Simulation summary

With SevenNet-l3i5 (machine-learned potential), we obtain for In$_4$GaP$_4$Sb (R3m) an enthalpy of formation of -0.18 eV/atom.
With r²SCAN+rVV10, we obtain for TaWCSe$_2$ (P3m1) a near-Fermi-level density of states (DOS, window half-width ≈ 0.2 eV) of 0.370 states/eV per atom.
With DFT (r2SCAN), we obtain for La2Y2PSbBi2 (P2/m) a mean interatomic distance between lanthanum and its 6 nearest neighbouring atoms of 3.163 Å and a mean interatomic distance between yttrium and its 6 nearest neighbouring atoms of 3.161 Å.
Calculations on CsRb2BiF6 (R3) (+1% biaxial strain in the (0001) plane, other dimensions held) with r²SCAN+SOC yield an energy relative to the unstrained structure of 1.056 meV atom⁻¹ and an avg. in-plane stress (+ = tension) of 0.702 GPa.
Calculations on Mg$_2$CuAl (Amm2) with PET-OMAD-S (machine-learned potential) (remark: without LO-TO splitting) yield an ω$_{max}$(Γ) of 324 cm⁻¹.
With hybrid DFT (HSE06), we obtain for CdZn$_3$Se$_3$Te (Cm) a unit-cell parameter a of 15.57 Å, a b lattice parameter of 4.163 Å, a c of 7.249 Å, a density of 5.372 g cm⁻³, a mean nearest-neighbor separation of 2.535 Å and a β angle of the conventional unit cell of 117.7 degrees.
Calculations on W$_3$Mo$_5$ (P4mm) with EAM (force field) yield a frequency of the lowest Γ-point optical mode (negative values denote imaginary frequencies) of 74.04 cm⁻¹.
With r²SCAN+D4, we obtain for CaP4 (P21/c) a hole effective mass m$_h$* harmonically averaged over directions of 0.570 m_0.
Calculations on Na3Cl2Br (P-3m1) with DFT (PBEsol) yield an enthalpy of formation of -1.80 eV/atom.
With rVV10, we obtain for CuSiSO$_2$ (Pmc2$_1$) (at a pressure of 2 GPa) a near-Fermi-level density of states (DOS, window half-width ≈ 0.2 eV) of 0.342 states/eV per atom and a spin polarization P close to the Fermi level of -54.07 %.
With DFT (PBEsol), we obtain for Cs$_2$RbMg$_3$H$_9$ (R$\bar{3}$m) an enthalpy of formation of -0.28 eV/atom.
With PET-MAD-S 1.6 (machine-learned potential), we obtain for ZnCN$_2$ (zinc cyanamide) (R$\bar{3}$m) (-2.4% biaxial strain in (11$\bar{2}$0), no Poisson relaxation) an energy relative to the unstrained structure of 13.86 meV atom⁻¹ and an avg. in-plane stress (+ = tension) of -9.374 GPa.
With rSCAN, we obtain for Ta$_2$S$_5$ (C2/m) (remark: doubtful: it includes the strain energy of another functional's geometry) an enthalpy of formation of -0.85 eV/atom.
Calculations on MgSc$_2$SnO$_6$ (R3) (at a pressure of 12 GPa) with DFT (LDA) yield an atomic volume of 10.5 Å³ per atom.
Calculations on Ti$_3$SiN$_2$ (P6$_3$/mmc) with DFT (PBEsol) yield an atomic volume of 11.1 Å³ per atom.
With DFT (r2SCAN), we obtain for Rb2AgInI4 (P2/m) a frequency of the lowest Γ-point optical mode (negative values denote imaginary frequencies) of -34.99 cm⁻¹, a mean high-frequency relative permittivity of 3.865 and a long-wavelength index of refraction (isotropic average) of 1.966.
Calculations on MgCd2Bi2 (P-3m1) with WC (remark: without LO-TO splitting) yield an ω$_{max}$(Γ) of 172 cm⁻¹.
With DFT (PBEsol), we obtain for Cd2Zn3SSe4 (Cm) a CBM effective mass of 0.09 m_0.
Calculations on LiAlGe (F-43m) with DFT (LDA) yield a polycrystalline shear modulus in the Voigt-Reuss-Hill approximation of 53.92 GPa, an E$_{Hill}$ of 126.6 GPa, an elastic stiffness coefficient c$_{11}$ of 126.3 GPa, an elastic stiffness coefficient c$_{12}$ of 33.79 GPa, an elastic stiffness coefficient c$_{44}$ of 59.75 GPa and a Poisson's ratio ν$_H$ in the Hill approximation of 0.174.
Calculations on In$_2$Al$_5$Sb$_4$As$_3$ (R3m) with hybrid DFT (HSE06) yield an enthalpy of formation of -0.35 eV/atom.
With hybrid DFT (HSE06), we obtain for BaSrGa$_4$O$_8$ (P$\bar{3}$1m) (constrained to the BaSrAl$_4$O$_8$ lattice) a calculated minimum direct band gap of 4.918 eV.
With hybrid DFT (HSE06), we obtain for Ca$_4$Pt$_2$FeNiN$_2$ (I4/mmm) ((001) biaxial strain, ε = +1.6%) (remark: doubtful) a calculated bandgap energy of 0.00 eV.
With DFT (LDA), we obtain for C4SiGe5 (Cm) an atomic volume of 13.0 Å³ per atom.
With hybrid DFT (HSE06), we obtain for Ti$_4$RuAlC$_2$ (P$\bar{6}$m2) a calculated bandgap energy of 0.00 eV.
With DFT (PBEsol), we obtain for MgPSe (Pmn2$_1$) an enthalpy of formation of -0.44 eV/atom.
Calculations on NaSnAlF6 (P1) with PET-MAD-S 1.6+D3(BJ) (machine-learned potential) (remark: doubtful: it relaxed to a cell whose proportions differ from the given one's by over 8%) yield a frequency of the lowest Γ-point optical mode (negative values denote imaginary frequencies) of 45.17 cm⁻¹.
Calculations on Rh$_2$As$_2$SeS (P2$_1$) with DFT (PBEsol) yield a CBM effective mass of 0.46 m_0.
With DFT (r2SCAN), we obtain for MnGa (P2$_1$3) (at a pressure of 5 GPa) (remark: without LO-TO splitting) an ω$_{max}$(Γ) of 273 cm⁻¹.
With DFT (PBEsol), we obtain for MgCdHg2S4 (P3m1) a frequency of the lowest Γ-point optical mode (negative values denote imaginary frequencies) of 22.69 cm⁻¹, a mean κ$_{lat}$ (T = 300 K) of 2.568 W m⁻¹ K⁻¹, an in-plane (⊥ c) lattice thermal conductivity at 300 K of 3.272 W m⁻¹ K⁻¹, a lattice thermal conductivity in the c direction at 300 K of 1.161 W m⁻¹ K⁻¹ and an isotropic average of the lattice thermal conductivity tensor at 300 K in the absence of isotopic disorder of 2.615 W m⁻¹ K⁻¹.
With PET-OMAD-S (machine-learned potential), we obtain for Mg$_4$SSe$_3$ (Pm$\bar{3}$m) (-0.8% axial strain in the [110] direction) a mean κ$_{lat}$ (T = 300 K) of 8.200 W m⁻¹ K⁻¹ and an isotropic average of the lattice thermal conductivity tensor at 300 K in the absence of isotopic disorder of 8.361 W m⁻¹ K⁻¹.
Calculations on TiNbAl (P6$_3$/mmc) (under +1.2% shear between [11$\bar{2}$0] and [1$\bar{1}$00]) with hybrid DFT (HSE06) yield a calculated bandgap energy of 0.00 eV.
With PET-OMAD-S (machine-learned potential), we obtain for GaAl2As2Sb (Imm2) (+2.4% biaxial strain in the (010) plane) a mean κ$_{lat}$ (T = 300 K) of 23.61 W m⁻¹ K⁻¹ and an isotropic average of the lattice thermal conductivity tensor at 300 K in the absence of isotopic disorder of 23.91 W m⁻¹ K⁻¹.